HfPd3Te7Se (space group P3m1), Pb substituting for Pd (site 3 of 3), 1 in 9 by r2SCAN+rVV10 → DOS within ~0.4 eV of EF 0.377 states/eV per atom